Formula & Space group & System & Functional & Remark & Result \\
\hline
Bi2Si3O9 & P63/m & - & PBEsol+D3 & - & calculated largest eigenvalue gap in the neighborhood of the Fermi level 3.616 eV; calculated HOMO-LUMO gap 3.616 eV \\
Mg2Pd5Ag4Au & Cm & - & r2SCAN meta-GGA & - & mean separation ⟨d⟩ between gold and its 12 closest neighbors 2.843 Å; mean separation ⟨d⟩ between silver and its 12 closest neighbors 2.837 Å \\
Mg2IrZn2 & C2/c & - & r2SCAN+rVV10 & - & density of states within about 0.4 eV of the Fermi energy 0.321 states/eV per atom \\
Ba3MgTaNbO9 & P3m1 & neutral O vacancy (next to 1 Mg and 1 Ta), 30-atom cell, from the pure elements & DFT (PBEsol) & - & defect formation enthalpy ΔHf 6.39 eV \\
LaIrSiN & P4/nmm & oxygen on the nitrogen site, 1 of 8 replaced & DFT (PBEsol) & - & energy of substitution -2.54 eV \\
Ni9Zn2Sb & P4/mmm & neutral Sb vacancy, 48-atom cell, from the pure elements & DFT (PBEsol) & - & defect formation enthalpy ΔHf 3.02 eV \\
Au3Ag7In2 & P3m1 & neutral gold antisite on the silver site (site 3 of 7), vs. pure elements, 48 atoms/cell & r2SCAN+rVV10 & - & defect formation enthalpy ΔHf -0.19 eV \\
LaPtGeSi & P21/m & - & HSE06 hybrid DFT & doubtful: it includes the strain energy of another functional's geometry & formation enthalpy -1.16 eV/atom \\
VSnPtS6 & Cm & ultrathin sheet, 2 ML & HSE06+D3(BJ) & - & largest local magnetic moment (spin contribution) 1.119 μ_B \\
Ca2PdIn & P4/mmm & - & r2SCAN+SOC & - & formation enthalpy -0.60 eV/atom \\
MnZnFe4O8 & F-43m & neutral fluorine interstitial, simulation box of 28 atoms & DFT (PBEsol) & - & max. displacement of host atoms 0.167 Å \\
V3Ru2 & P4/mmm & - & r2SCAN meta-GGA & - & a 2.975 Å; c 14.98 Å; theoretical density 8.897 g/cm^3; average nearest-neighbor distance ⟨dNN⟩ 2.563 Å; shortest interatomic contact 2.546 Å \\
Pd5AuAs & P4/mmm & Zn substituting for Pd (11-fold site), 1 in 20 & r2SCAN meta-GGA & - & density of states within about 0.4 eV of the Fermi energy 0.457 states/eV per atom \\
Nb6CN2 & P-31m & (10-10) surface, 9.2 Å film & DFT (PBEsol) & - & workfunction 3.63 eV \\
Ni3AgSn2Sb & Cm & - & DFT (PBEsol) & - & Debye temperature derived from elastic moduli 279.2 K \\
Ca2Au2AsSb & P3m1 & (11-20) slab, film 6.8 angstroms in thickness & DFT (PBEsol) & - & surface energy σ 0.72 J/m2 \\